DFT results

Formula	Space group	Theory	Result
ZrCo3Si2	C2/m, No. 12	r²SCAN	electrons per atom (filled shells, Zr 4d) 3.1; band centre from the Fermi level (filled shells, Zr 4d) -2.68 eV; electrons per atom (filled shells, Co 3d) 8.0; band centre from the Fermi level (filled shells, Co 3d) -2.12 eV; electrons per atom (filled shells, Si 3p) 3.0; band centre from the Fermi level (filled shells, Si 3p) -4.02 eV
CH4AgClN2S	Pbca, No. 61	r2SCAN+rVV10	electrons per atom (filled shells, H 1s) 0.5; band centre from the valence band top (filled shells, H 1s) -8.79 eV; electrons per atom (filled shells, S 3p) 4.4; band centre from the valence band top (filled shells, S 3p) -3.15 eV; electrons per atom (filled shells, Cl 3p) 5.7; band centre from the valence band top (filled shells, Cl 3p) -2.26 eV
NbCoCuAl	F-43m, No. 216	r²SCAN	electrons per atom (filled shells, Al 3p) 2.6; band centre from the Fermi level (filled shells, Al 3p) -3.64 eV
K3Ce2PuSe6	C2/m, No. 12	r2SCAN+rVV10	electrons per atom (filled shells, Pu 5f) 5.3; band centre from the valence band top (filled shells, Pu 5f) -1.14 eV; electrons per atom (filled shells, Se 4p) 4.8; band centre from the valence band top (filled shells, Se 4p) -2.72 eV
BaLa2Ni	R3m, No. 160	r²SCAN	electrons per atom (filled shells, Ba 5p) 6.0; band centre from the Fermi level (filled shells, Ba 5p) -14.46 eV; electrons per atom (filled shells, La 5d) 2.3; band centre from the Fermi level (filled shells, La 5d) -1.58 eV; electrons per atom (filled shells, La 4f) 0.1; band centre from the Fermi level (filled shells, La 4f) -1.66 eV
Mo3Zn2N	P4132, No. 213	r²SCAN	electrons per atom (filled shells, Mo 4d) 5.3; band centre from the Fermi level (filled shells, Mo 4d) -3.12 eV; electrons per atom (filled shells, Zn 3d) 9.9; band centre from the Fermi level (filled shells, Zn 3d) -7.84 eV; electrons per atom (filled shells, N 2p) 4.0; band centre from the Fermi level (filled shells, N 2p) -6.67 eV
La8CoAg2	C2/m, No. 12	r²SCAN	electrons per atom (filled shells, Ag 4d) 9.7; band centre from the Fermi level (filled shells, Ag 4d) -5.12 eV
RbKCoO3	P21/m, No. 11	r2SCAN+U	electrons per atom (filled shells, O 2p) 5.0; band centre from the valence band top (filled shells, O 2p) -2.29 eV
YMo2Ge2C	P4/mmm	r²SCAN	electrons per atom (filled shells, Y 4d) 2.0; band centre from the Fermi level (filled shells, Y 4d) -3.16 eV; electrons per atom (filled shells, Mo 4d) 5.3; band centre from the Fermi level (filled shells, Mo 4d) -3.04 eV; electrons per atom (filled shells, Ge 4s) 1.3; band centre from the Fermi level (filled shells, Ge 4s) -9.70 eV
C8H12N2O6	P21	r2SCAN+rVV10	electrons per atom (filled shells, N 2p) 3.2; band centre from the valence band top (filled shells, N 2p) -5.92 eV
Pt2P	Cmc21, No. 36	r²SCAN	electrons per atom (filled shells, Pt 5d) 8.8; band centre from the Fermi level (filled shells, Pt 5d) -4.08 eV; electrons per atom (filled shells, P 3p) 3.4; band centre from the Fermi level (filled shells, P 3p) -5.95 eV
Sc2CuZn	Fm-3m, No. 225	r²SCAN	electrons per atom (filled shells, Sc 3d) 2.0; band centre from the Fermi level (filled shells, Sc 3d) -1.74 eV; electrons per atom (filled shells, Cu 3d) 9.7; band centre from the Fermi level (filled shells, Cu 3d) -3.25 eV; electrons per atom (filled shells, Zn 3d) 9.9; band centre from the Fermi level (filled shells, Zn 3d) -7.32 eV